Calculated properties

Ba2Mg14Al3 [R-3m] by PBEsol -> formation energy -0.10 eV/atom
Cu3SiTe3 [R-3] by r2SCAN -> net magnetic moment 0.00 μB/atom
Th(PO4)F [P21/m] by r2SCAN -> volume 14.9 Å³/atom
BaCrO3Cl2 [P1] by r²SCAN+rVV10 -> net magnetic moment 0.00 μB/atom
LaLuBi [I4/mmm] by r²SCAN+rVV10 -> formation energy -0.79 eV/atom
chalcopyrite BeSnP2 by r2SCAN -> volume 19.9 Å³/atom
LiMn2F6 [P321] by r²SCAN+U -> volume 11.3 Å³/atom
CsMn2AsPo [I4mm] by r²SCAN+rVV10 -> computed least direct gap 1.22 eV